First-principles data

formula; theory; remark; result
Cl diffusion along the Σ5 (001) twist grain boundary in fcc Cu; r2SCAN; this method missed its lab check; "relative energy of substitutional Cl, referenced to the most stable Cl state there 0.04 eV; relative energy of the substitutional Cl–vacancy pair on Cu sites, referenced to the most stable Cl state there 0.00 eV; energy of the Cl interstitial/interstitialcy relative to the lowest-energy Cl configuration there 0.62 eV"
Cl diffusion along the Σ5 (001) twist grain boundary in bcc Mo; r2SCAN; this method missed its lab check; "relative energy of substitutional Cl, referenced to the most stable Cl state there 0.14 eV; relative energy of the substitutional Cl–vacancy pair on Mo sites, referenced to the most stable Cl state there 0.88 eV; energy of the Cl interstitial/interstitialcy relative to the lowest-energy Cl configuration there 0.00 eV"